DFT results

| crystal | system | method | remark | NQCC C_Q for ¹⁷O [MHz] |
|---|---|---|---|---|
| amorphous InGaZnO4 cooled from the melt at 3 K/ps | O atom (bonded to 1 In, 1 Ga and 2 Zn at 1.88 to 2.27 Å), pristine structure from quench run 7 | HSE06 on r2SCAN geometries | such values missed their lab check; a learned potential made the glass | -3.06 |